Crystal  System  Functional  Remark  Result
amorphous HfO2 with 6.7 OH per nm²  (cyclopentadienyl)tris(dimethylamido)hafnium adsorbed on a full inhibitor layer of CF3COOH (bound by CF3COOH + OH* → C2O2F3* + H2O; 4.2 per nm²), less one molecule per cell,, 1.19 nm² cell  HSE06-D3(BJ)//r2SCAN+rVV10  not checked against measurements; one patch of a glass that a learned potential made  E_ads of the molecule (negative = bound) -0.82 eV
clean (110) surface of tungsten  reaction HfCp2Cl2 → C10H9Cl2Hf* + H* (by C-H scission; HfCp2Cl2 = dichlorobis(cyclopentadienyl)hafnium) at a full inhibitor layer of butanethiol (bound by BuSH → C4H9S* + ½ H2; 6.1 per nm²), less one molecule per cell,, slab cell with a surface area of 1.48 nm²  optB88-vdW//r2SCAN+rVV10  not checked against measurements; the inhibitors move aside, over an unknown barrier; the reference layer relaxed to a lower form  transition-state energy relative to the separated reactants 2.08 eV; Ea from the adsorbed state 2.91 eV; shift of the transition-state energy by the inhibitor, inhibited less uninhibited surface, each at its best site 3.62 eV; adsorbed-product state energy with respect to the isolated reactants 1.46 eV
a-SiO2 slab with 4.1 surface OH per nm²  tris(methylcyclopentadienyl)yttrium adsorbed on a full inhibitor layer of (dimethylamino)trimethylsilane (bound by SiMe3(NMe2) + H* → SiC3H9* + C2H7N; 2.8 per nm²), less one molecule per cell,, slab cell with a surface area of 1.45 nm²  transition-state theory on rev-vdW-DF2//r2SCAN+rVV10  not checked against measurements; one patch of a glass that a learned potential made; the slab has a lower form; with estimated vibrations  Arrhenius desorption activation energy of the intact molecule at 250 °C 0.75 eV; log10 k_des (k_des in s⁻¹) for desorption of the intact molecule at 150 °C 9.3; log10 k_des (k_des in s⁻¹) for desorption of the intact molecule at 250 °C 11.0; log10 k_des (k_des in s⁻¹) for desorption of the intact molecule at 350 °C 12.2
pristine TiN(100)  reaction [C6H9]* + RuO4 → [C6H9]O2RuO2* at a full inhibitor layer of 1-hexyne (bound by BuCCH → C6H9* + ½ H2; 5.6 per nm²), slab cell with a surface area of 1.78 nm²  rev-vdW-DF2//r2SCAN+rVV10  not checked against measurements; its electronic state is in doubt; other bonds change too; the top may be a constrained point on the way into the layer  transition-state energy relative to the separated reactants -0.34 eV